monoclinic InRuO4 in P2/c, no. 13 by r²SCAN -> incompressibility 188 GPa
triclinic CsS3 in P-1, no. 2 by r²SCAN -> incompressibility 12 GPa
tetragonal Sc3Mg2Pd3 in P4mm, no. 99 by r²SCAN -> incompressibility 83 GPa
rhombohedral AuSb3 in R-3m, no. 166 by r2SCAN+rVV10 -> incompressibility 79 GPa
Cs4HfO4 in P21/c by r²SCAN -> incompressibility 27 GPa
tetragonal VPd2Cu in I4/mmm, no. 139 by r²SCAN -> incompressibility 173 GPa
rhombohedral Ca2AsBr in R-3m, no. 166 by r2SCAN+rVV10 -> incompressibility 37 GPa
orthorhombic LiBaSbS3 in Pbam, no. 55 by r²SCAN -> incompressibility 29 GPa
orthorhombic SrCa2Zn4 in Immm, no. 71 by LDA -> incompressibility 41 GPa
triclinic Li6Fe2O7 in P-1, no. 2 by r2SCAN+U -> incompressibility 89 GPa
ScV3O9 in C2/c by r2SCAN+U -> incompressibility 34 GPa
SrMg4Ge3 in P4/mmm by r²SCAN -> incompressibility 54 GPa